{"compound": "wurtzite ZnS", "space_group": "P6_3mc", "system": "temperature: 300", "experimental value": "ZnS (wurtzite, P63mc): thermal conductivity 27 W/(m K) (in the basal plane)", "method": "DFT (PBEsol)", "lattice thermal conductivity in its best direction at 300 K by the Boltzmann equation in PBEsol [W/(m K)]": 40.23, "mean lattice thermal conductivity with one isotope of each element at 300 K by the Boltzmann equation in PBEsol [W/(m K)]": 43.05, "share of the heat-carrying phonons' scattering that is by four-phonon collisions at 300 K by the Boltzmann equation in PBEsol [%]": 27.8, "free path beyond which half of the heat is carried at 300 K by the Boltzmann equation in PBEsol [nm]": 386.9, "lattice thermal conductivity along a at 300 K by the Boltzmann equation in PBEsol [W/(m K)]": 37.43, "lattice thermal conductivity along b at 300 K by the Boltzmann equation in PBEsol [W/(m K)]": 37.43}
{"compound": "InSbSe4", "space_group": "P2/m", "system": "temperature: 300", "method": "r²SCAN+rVV10", "remark": "without scattering by electrons", "lattice thermal conductivity in its best direction at 300 K by the Boltzmann equation in r2SCAN [W/(m K)]": 6.81, "mean lattice thermal conductivity with one isotope of each element at 300 K by the Boltzmann equation in r2SCAN [W/(m K)]": 4.58, "lattice thermal conductivity along a at 300 K by the Boltzmann equation in r2SCAN [W/(m K)]": 5.73, "lattice thermal conductivity along b at 300 K by the Boltzmann equation in r2SCAN [W/(m K)]": 6.81, "lattice thermal conductivity along c at 300 K by the Boltzmann equation in r2SCAN [W/(m K)]": 1.09}
{"compound": "PtK2O2", "space_group": "Immm", "method": "AMSET without the carriers' screening of phonons (r²SCAN's bands fitted to HSE06's, with spin-orbit coupling)", "mobility of holes at 600 K by AMSET [cm²/(V s)]": 1, "peak power factor with holes at 600 K by AMSET [μW/(cm K²)]": 3.4, "Seebeck coefficient with 10¹⁹ holes per cm³ at 600 K by AMSET [μV/K]": 537, "peak figure of merit with holes at 600 K for an assumed lattice": 0.18, "mobility of holes at 600 K by AMSET along the second-best axis [cm²/(V s)]": 1, "rate at which polar phonons scatter holes in the pure crystal at 600 K [per ps]": 748.9}
{"compound": "V3Co", "space_group": "Pm-3n", "system": "(210) surface, no spin", "method": "r2SCAN meta-GGA", "surface energy [J/m²]": 3.23}
{"compound": "PaLuO4", "space_group": "P4/mmm", "method": "r2SCAN meta-GGA", "lattice thermal conductivity in its best direction at 300 K by the Boltzmann equation in r2SCAN [W/(m K)]": 10.92}
{"compound": "PtSeS", "space_group": "P3m1", "method": "r²SCAN+rVV10", "lattice thermal conductivity along a at 300 K by the Boltzmann equation in r2SCAN [W/(m K)]": 81.92, "lattice thermal conductivity along b at 300 K by the Boltzmann equation in r2SCAN [W/(m K)]": 81.92, "lattice thermal conductivity along c at 300 K by the Boltzmann equation in r2SCAN [W/(m K)]": 4.02, "free path beyond which half of the heat is carried at 300 K by the Boltzmann equation in r2SCAN [nm]": 147.0, "mean lattice thermal conductivity with one isotope of each element at 300 K by the Boltzmann equation in r2SCAN [W/(m K)]": 58.71, "share of the heat-carrying phonons' scattering that is by four-phonon collisions at 300 K by the Boltzmann equation in r2SCAN [%]": 4.0}
{"compound": "Ni2La2Te", "space_group": "P-6m2", "system": "(0001) facet, no spin", "method": "r²SCAN+rVV10", "work function [eV]": 4.77}
{"compound": "InV3N", "space_group": "Pm-3m", "system": "(310) facet", "method": "r2SCAN meta-GGA", "surface energy [J/m²]": 1.98}
{"compound": "Hf6CN2", "space_group": "P-31m", "method": "r2SCAN meta-GGA", "net moment [μB per atom]": 0.00}
{"compound": "YHfPt6", "space_group": "P4/mmm", "method": "r2SCAN meta-GGA", "density [g/cm³]": 17.93, "energy above competing phases [meV/atom]": -4, "states at Fermi level [per eV per atom]": 0.41}
{"compound": "Ga3Mn5", "space_group": "P6_3/mcm", "method": "r2SCAN meta-GGA", "energy of formation [eV per atom]": -0.18}
{"compound": "Zn2GeSiN4", "space_group": "P2_1", "method": "r²SCAN, of the electrons alone, at long wavelengths", "birefringence": 0.026, "refractive index": 2.261}